First-principles data

At the hybrid DFT (HSE06) level, Ge6 Pd1 Pt1 Sr2 (Amm2) shows a density of states within about 0.4 eV of the Fermi energy of 0.288 states/eV per atom, an arithmetic mean of the Voigt and Reuss shear moduli of 34.99 GPa, an E_Hill of 92.04 GPa, a highest phonon frequency at q = 0 for the cell used in the calculation of 237.4 cm⁻¹, an isotropic Poisson ratio (VRH) of 0.315 and a polycrystalline longitudinal sound velocity of 4.199 km/s.
At the DFT (r2SCAN) level, Cu2 Fe1 Ni1 (P4mm) shows a lowest zone-center optical phonon frequency (negative if imaginary) of 136.8 cm⁻¹.
At the MACE-MPA-0 (machine-learned potential) level, Sr2PdPtBi2 (Pc) shows a formation energy of -0.7 eV per atom.
According to hybrid DFT (HSE06), Ga2 Gd1 Ir2 (I4/mmm) (+2% uniaxial deformation along [001]) (remark: without LO-TO splitting) has a top zone-centre optical mode of 258 cm⁻¹.
According to hybrid DFT (HSE06), Ag1 Al7 Y2 (P-4m2) has a calculated band gap of 0.0 eV.
At the DFT-PBEsol level, As1 Ga1 In4 Sb4 (Imm2) (P = 1.5 GPa) shows a lowest zone-center optical phonon frequency (negative if imaginary) of 28.91 cm⁻¹.
At the PET-OMat-S (machine-learned potential) level, Zr4In2CO (P-3m1) shows an arithmetic mean of the Voigt and Reuss shear moduli of 55.03 GPa, an E_Hill of 141.1 GPa, a second-order elastic constant C11 of 169.5 GPa, a second-order elastic constant C12 of 55.70 GPa, a second-order elastic constant C13 of 85.16 GPa and a second-order elastic constant C33 of 186.4 GPa.
At the HISS level, CdGaAlSeS2Te (P1) shows a mean atomic volume of 26 Å³ per atom.
At the DFT-PBEsol level, Br1 Cl3 Cs1 Li2 Rb1 (Cm) shows a mean atomic volume of 29 Å³ per atom.
At the PET-OMAD-S (machine-learned potential) level, Al2 W5 (R-3m) shows a formation energy of 0.1 eV per atom.
At the DFT-PBEsol level, Co2 Si1 Zn2 (P-3m1) (cell parameters taken from Co₂Al₂Si) shows a ρλ along the c-axis of 27.61 10⁻¹⁶ Ω m².
According to SevenNet-l3i5 (machine-learned potential), Bi1 F4 K1 (I4₁/amd) has a second-order elastic constant C44 of 22.27 GPa, an isotropic Poisson ratio (VRH) of 0.321, a polycrystalline longitudinal sound velocity of 4.021 km/s, an isotropic aggregate VS of 2.065 km/s and a θD from the mean sound velocity of 269.4 K.